Simulation summary

MS-PBEl predicts that MnLa4OSe6 (P63mc) (remark: doubtful: it includes the strain energy of another functional's geometry) has a heat of formation of -2.06 eV/atom.
HSE06 predicts that the (1 0 0) surface of ordered CdS0.4Se0.6 (Imm2) (d_slab = 8.5 Å) has an IP of 6.41 eV.
r2SCAN gives the Va_B^{0} defect (site 2 of 3) in W3Ta3B4 (C2) (pure-element reservoirs, 30-atom supercell) a defect formation enthalpy ΔHf of 2.19 eV.
PBEsol predicts that the (1 0 0) surface of SnAg3La4 (I4/mmm) (d_slab = 13.5 Å) has a surface energy per unit area of 0.84 J m⁻².
r²SCAN+rVV10+SOC gives I substituting for S (site 5 of 10) in Ta2NbMo2S10 (P1) (1 in 20) (remark: doubtful: it includes the strain energy of another functional's geometry) a ΔE_sub of 0.49 eV.
HSE06 predicts that the As_Si defect (site 1 of 2) in Hf5Si4 (P41212) (1 out of 16) has a density of states N(E) averaged over approximately EF ± 0.4 eV of 0.391 states/eV per atom.
PBEsol gives Sn4In4Au3Ag (P-43m) a mean atomic volume of 24.1 Å³/atom.
HSE06 gives the Pt_Zn defect in LiNbO3-type TiZnO3 (R3c) (1 out of 8) a computed largest spacing between adjacent energy levels near the Fermi level of 2.682 eV and a computed energy gap between occupied and unoccupied states of 2.682 eV. In experiments on undoped TiZnO3 (R-3), the band gap is 3.06 eV.
HSE06 predicts that B substituting for Zn in stannite-type Cu₂ZnSiTe₄ (1 out of 4) has a computed energy gap between occupied and unoccupied states of 0.000 eV.
HSE12 predicts that the (001) surface of PdTeI (P42/mmc) (8.4 Å film) has a computed energy band gap of 0.00 eV.
PBEsol predicts that the (10-10) surface of Zn2Cd3MgS6 (P31m) (d_slab = 17.9 Å) has an IP of 6.10 eV.
PBEsol predicts that the (010) surface of La2IrPd (P21/m) (8.7 Å film) has a computed energy band gap of 0.00 eV.
r2SCAN predicts that Si5CGe4 (I-4) has a mean atomic volume of 18.5 Å³/atom.
r2SCAN predicts that the (1 1 0) surface of ordered Hf0.5Zr2.5In2 (P4/mmm) (d_slab = 8.8 Å) has a density of states N(E) averaged over approximately EF ± 0.2 eV of 1.057 states/eV per atom.
HSE06 predicts that the (1 0 0) surface of SnScSr (P4/nmm) (d_slab = 4.8 Å) (remark: doubtful: it includes the strain energy of another functional's geometry) has a surface energy per unit area of 0.80 J m⁻².
PBEsol gives the Ga_i^{0} defect in defect stannite Ga2ZnSe4 (pure-element reservoirs, 35-atom supercell) a defect formation enthalpy ΔHf of 2.35 eV.
HSE06 gives ZnNi5Sc4 (P4/mmm) a computed energy band gap of 0.00 eV.
SG4 predicts that the (11-20) surface of ScCsGeBr6 (P312) (d_slab = 14.0 Å) (remark: doubtful: it includes the strain energy of another functional's geometry) has a surface energy per unit area of 0.10 J m⁻².
BEEF-vdW gives the Si_P^{0} defect in Hf6Si2P (P31m) (supercell size: 54 atoms) a density of states N(E) averaged over approximately EF ± 0.4 eV of 0.380 states/eV per atom.
SevenNet-l3i5 (machine-learned potential) gives the N_C^{0} defect (next to 6 Ta) in WTa4C2N3 (P3m1) (pure-element reservoirs, 40-atom supercell) a defect formation enthalpy ΔHf of -2.34 eV.
PBEsol gives the Mn_Cd defect (site 1 of 2) in ordered Mg0.25Cd0.75Te (Pmm2) (1 out of 12) a computed largest spacing between adjacent energy levels near the Fermi level of 0.918 eV and a computed energy gap between occupied and unoccupied states of 0.918 eV.
rVV10 predicts that the Cd_Ga defect (site 3 of 8) in Ga8Te4Se3S (P1) (1 out of 16) has a unit-cell edge length a of 4.024 Å, a b of 6.946 Å, a cell parameter along the c axis of 16.70 Å, a ⟨dNN⟩ (dopant site, 4-fold coordination) of 2.657 Å and a volume change per atom of 0.075 %.
rev-vdW-DF2 gives the Va_Br^{0} defect in orthorhombic TlBr (supercell size: 24 atoms) (remark: doubtful: the moment doesn't fit the electron count, so bands are partly filled on this k-mesh) a total magnetic moment per cell of 0.774 μB and a maximum atom-resolved spin moment of 0.065 μB.
HSE06 predicts that a neutral Ni vacancy in CaNi4Sb2 (P42/mnm) (28-atom cell) has a density of states N(E) averaged over approximately EF ± 0.4 eV of 0.556 states/eV per atom.
PBEsol gives the Bi_Si defect (site 4 of 4) in Pd3CoSi4 (Pm) (1 out of 16) a density of states N(E) averaged over approximately EF ± 0.4 eV of 0.291 states/eV per atom.
OFR2 predicts that Ir3Cr (Pm-3m) has a maximum atom-resolved spin moment of 1.889 μB.
r2SCAN predicts that the (10-11) surface of Pt2Sn3 (R-3c) (8.3 Å film) has a surface energy per unit area of 1.00 J m⁻².
HSE06 gives RhIr2La4 (C2/m) (remark: doubtful: it includes the strain energy of another functional's geometry) a heat of formation of -0.79 eV/atom.
BLYP+U gives the Cr_Cu defect in CuBC4N4 (P-43m) (1 out of 4) a total magnetic moment per cell of 5 μB and a maximum atom-resolved spin moment of 4.098 μB.
PBEsol predicts that TaNb2As (I-4) has a density of states N(E) averaged over approximately EF ± 0.4 eV of 0.680 states/eV per atom, a shear modulus (VRH average) of 77.96 GPa, a polycrystalline Young's modulus (Hill) of 207.7 GPa, a single-crystal elastic constant C11 of 283.9 GPa, a single-crystal elastic constant C12 of 177.4 GPa and a single-crystal elastic constant C13 of 151.3 GPa.
rigid-ion Morse (force field) predicts that Ti2Al2BaO8 (P-3) has a mean atomic volume of 16.0 Å³/atom.
BLYP predicts that the (110) surface of IrNiSi (F-43m) (3.8 Å film) has an electron work function of 4.84 eV.